Simulation summary

Within r2SCAN, the (10-12) facet of hexagonal KNa2 (P63/mmc) is found to have a work function Φ of 2.4 eV.
Within r2SCAN, the (011) facet of orthorhombic Al2Fe3Si4 (Cmcm) (treated as non-magnetic) is found to have a work function Φ of 4.5 eV.
The (10-10) facet of 4H-barium rhodate (P63/mmc) was studied in r2SCAN, where its work function Φ equals 3.5 eV.
Within r2SCAN, the (111) surface of CrPt5 (Cmmm) is found to have a work function Φ of 4.9 eV.
Within r2SCAN, the (11-23) facet of rhombohedral Cu3KTe3 (R-3) is found to have a work function Φ of 4.4 eV.
The (51-1) facet of monoclinic Al2Fe8Ge (C2/m) was studied in r2SCAN, where its work function Φ equals 4.7 eV.
Within r2SCAN, the (021) facet of orthorhombic ordered Ba0.5Ca0.5Sn (Cmcm) is found to have a work function Φ of 2.5 eV.
Within PBEsol, the (001) facet of orthorhombic palladium monogermanide is found to have a work function Φ of 4.5 eV.
Within r2SCAN, the (100) surface of YPt2Si (Pnma) is found to have a work function Φ of 2.8 eV.
The (201) surface of Ta2PtBe2 (P4/mbm) was studied in r2SCAN, where its work function Φ equals 4.7 eV.
The (011) facet of orthorhombic SmZn2 (Imma) was studied in r2SCAN, where its work function Φ equals 3.1 eV.
The (110) facet of orthorhombic Ir2Ni (Immm) (treated as non-magnetic) was studied in r2SCAN, where its work function Φ equals 5.4 eV.
Within r²SCAN+rVV10, the (131) facet of orthorhombic FeNb8 (Fmmm) is found to have a work function Φ of 4.1 eV.
The (112) surface of YPtGa5 (P4/mmm) was studied in r2SCAN, where its work function Φ equals 4.3 eV.
Within r2SCAN, the (111) facet of tetragonal GaHf2 (I4/mcm) is found to have a work function Φ of 3.9 eV.
Within r2SCAN, the (001) surface of Li3MgZn (Cmcm) is found to have a work function Φ of 3.2 eV.
The (001) facet of tetragonal ordered Hf0.8Zr0.2N (I4/m) was studied in PBEsol, where its work function Φ equals 2.3 eV.
The (221) facet of tetragonal Ga2Mg4Nd (P42/mnm) was studied in r2SCAN, where its work function Φ equals 3.7 eV.
Within r2SCAN, the (211) facet of cubic yttrium hexaboride (Pm-3m) is found to have a work function Φ of 4.4 eV. Measurements on YB6 (Pm-3m) find a work function of 2.22 eV (Richardson work function, thermionic emission).
The (103) surface of Dy2Tl (Pmmn) was studied in r2SCAN, where its work function Φ equals 3.5 eV.
Within r2SCAN, the (310) facet of tetragonal C4TaTi4 (I4/m) is found to have a work function Φ of 4.1 eV.
Within r2SCAN, the (102) facet of ThCr2Si2-type Co2LaSi2 (I4/mmm) is found to have a work function Φ of 4.0 eV.
Within r2SCAN, the (210) facet of orthorhombic BCuIr (Fdd2) is found to have a work function Φ of 5.0 eV.
Within r²SCAN+rVV10, the (021) facet of monoclinic Ag2SbSe3 (C2/m) is found to have a work function Φ of 5.3 eV.